First-principles data

ZrAuGa (space group F4̄3m, #216) by DFT (r2SCAN) -> mean electron effective mass 0.45 m_e
4H-cadmium dibromide, ultrathin sheet, 1L by r2SCAN+D3(BJ) -> mean electron effective mass 0.38 m_e